First-principles data

With r2SCAN+rVV10, we obtain for the etch step (*N)3SiF + CF4(g) → (*N)2SiF2 + *N(CF3) (CF4 breaking the Si-N back bond) on amorphous Si3N4 with 4.3 F and 4.3 NH per nm² (at the Si that starts bonded to F at 1.58, N at 1.73, N at 1.77 and N at 1.80 Å, whose 1.73 Å bond breaks, 1.16 nm² cell) (remark: its edge-sharing tetrahedra may be unusually reactive; one patch of a glass that a learned potential made; one site of one small amorphous model; the surface is metastable, as it has a lower form) a Δμ⊥ per cell (initial surface → adsorbed products, outward positive) of -0.24 e Å.
Calculations on atomic Ru adsorbed on Al/Ru-terminated RuAl(110) with rev-vdW-DF2 yield a d_min(Ru_ads-Ru_surf) of 2.33 angstrom and a shortest Ru-Al distance (adsorbate Ru, surface Al) of 2.60 angstrom.
Calculations on Ge replacing Cu at the Σ5 [001](310) symmetrical tilt boundary of fcc Cu (0 K tensile test normal to the GB at fixed cross section, one Ge solute per 0.20 nm² of GB, bicrystal model with 40 sites, 3.6 Å smallest width and 12 Å GB spacing, elongation relative to the clean bicrystal, tension positive) with RPBE yield an axial stress at an applied strain of 0% of -1.5 GPa, an axial stress at an applied strain of 3% of 2.7 GPa, an axial stress at an applied strain of 6% of 6.1 GPa, an axial stress at an applied strain of 9% of 8.6 GPa, an axial stress at an applied strain of 12% of 10.2 GPa and an axial stress at an applied strain of 13.5% of 10.3 GPa.
With transition-state theory on r2SCAN+rVV10, we obtain for the etch step Cl2(g) → Cl (held as an anion, near the surface but with no covalent bond to it) + Cl (on the site's neighbour Si), with the surface's Si-Si parted, and Si-H formed (the first reaction of Cl2 near the Si-Si chain bond of (*Si)(*SiH)2SiH) on Si(110) with a monolayer of H (one on each outermost Si atom) (1.25 nm² supercell) (remark: this method missed its lab check on barriers; a lower path may exist; another bond may react more easily; the path was followed in a higher electronic state) a log10 of the rate of passage through the TS in s⁻¹ per free site from the gas-phase reactant at 1 Torr and 25 °C of -5.9, a log10 of the rate of passage through the TS in s⁻¹ per free site from the gas-phase reactant at 1 Torr and 250 °C of -1.9, a log10 of the rate of passage through the TS in s⁻¹ per free site from the gas-phase reactant at 1 Torr and 600 °C of 0.4, a log10(k/s⁻¹) for barrier crossing from the adsorbed state at 25 °C of 0.9 and a log10(k/s⁻¹) for barrier crossing from the adsorbed state at 250 °C of 6.1.
With GGA-PBEsol, we obtain for Se on C's site next to a vacancy of C in C (Fd-3m) (in the lowest form on its migration path) (remark: depends on the cell's size; a rival form or path lies close; the same calculation in r2SCAN missed its lab check) a P_min (q = 0), lowest principal value of the elastic dipole tensor Pij (P > 0 for expansion) of -18.0 eV, a P2 (q = 0), elastic dipole tensor eigenvalue with P1 ≤ P2 ≤ P3 (positive for expansion) of 30.3 eV and a highest principal component of the elastic dipole tensor, P_max (charge state 0, positive for expansion of the host) of 30.3 eV.
With PBEsol at r2SCAN's lattice, we obtain for the complex formed by an interstitial H atom and a substitutional Zr impurity at the Al site (Hᵢ–Zr_Al) in aluminum nitride (charge -1, Cs symmetry, local vibrational mode: the 2nd highest of 3) a harmonic frequency of 1483 cm⁻¹.
With r2SCAN+rVV10, we obtain for a structurally rearranged, initially clean (001) face of monoclinic ZrO₂ that has adsorbed 0.9 HCl molecules per square nanometer (surface unit cell of 1.07 nm²) an avg. Bader partial charge, added H on 1 O of 0.60 e and a d(H-O), mean for added H bonded to 1 O of 0.962 angstrom.
Calculations on the gas-phase protolysis NbH3Cp2 + CH3OH → NbH3(CH3O)Cp + CpH with ωB97X-D3(BJ) yield a ΔS of reaction at 1 bar and 298 K of 42.5 J/(mol K) and a ΔZPE_rxn of -7.7 kJ mol⁻¹.